First-principles data

At the DFT-LDA level, AuCo5Sn6 (P-3m1) (remark: doubtful) shows a formation enthalpy of -0.16 eV/atom.
At the PET-MAD-S 1.6 (machine-learned potential) level, Cs2TiF2I4 (C2/m) shows a formation enthalpy of -2.18 eV/atom.
According to RPA@r²SCAN, V3Re5 (P4/mmm) has a formation enthalpy of -0.21 eV/atom.
At the GGA-PBEsol level, Li4Ag (I4/m) shows a formation enthalpy of -0.11 eV/atom.